PBE run on BaCu2Ga (R-3m) finished: lattice constant a = 4.332 Å, lattice constant c = 17.07 Å
LDA run on orthorhombic Pb1 Se1 (Cmcm), As on the Se site, 1 in 12 (remark: doubtful) finished: net spin moment of the cell = 0.124 μB, largest spin moment on one atom = 0.042 μB
PBE run on orthorhombic Pd1 Pt1 S2 (Pmm2), Bi on the Pt site (site 2 of 2), 1 in 8 (remark: doubtful: it includes the strain energy of another functional's geometry) finished: substitution energy = 0.5 eV
PW91 run on ZrTiN2 (P-6m2), (11-20) surface, 9.1 Å film finished: density of states within about 0.2 eV of the Fermi level = 0.531 states/eV per atom
PET-MAD-S 1.6 (machine-learned potential) run on WC-type NbN (P-6m2), (11-20) surface, 7.4 Å film finished: surface energy = 3.3 J/m²
PBEsol run on hexagonal Ni3 Sn1 (0001) (P63/mmc), 6.3 Å film finished: surface energy = 1.7 J/m²
HSE06@PBE run on orthorhombic tridymite (SiO2) (C2221), (110) surface, 13.2 Å film finished: calculated band gap = 3.5 eV [expt.: bulk SiO2 (quartz, P3121): band gap = 9.0 eV (approximate)]
PBEsol run on trigonal Ba2 Co1 Mn1 O6 (P-3m1) finished: density of states within about 0.4 eV of the Fermi level = 0.365 states/eV per atom, spin polarisation near the Fermi level = 89.01 %, largest spin moment on one atom = 2.146 μB
BLYP run on tetragonal ordered ZnInSe1.5S0.5 (P4/mmm) finished: density of states within about 0.4 eV of the Fermi level = 0.251 states/eV per atom
PW91 run on triclinic Al1 Ga1 O3 (P-1), Pb on the Al site, 1 in 6 (remark: doubtful: it includes the strain energy of another functional's geometry) finished: substitution energy = 7.2 eV
EAM (force field) run on D022 TaPd3 (100), 5.9 Å film finished: surface energy = 1.6 J/m²
PET-OMAD-S (machine-learned potential) run on trigonal Al1 Cu1 Sb2 Te5 (P3m1), neutral vacant Sb site (site 1 of 2), 36-atom cell, from the pure elements (remark: doubtful: it includes the strain energy of another functional's geometry) finished: defect formation energy = 0.4 eV